Calculated properties

an O vacancy with added NH near the interface of amorphous HfO2 on monolayer WS2, 1.1 Å into the amorphous HfO2 from interface 1
functional: HISS
remark: one site in one model; shallow levels aren't counted; the passivant doesn't stay bonded at the defect
q_stable at E_F = E_V(monolayer WS2): 2 e
ground-state defect charge q with ε_F at the monolayer WS2 conduction-band minimum: 0.00 e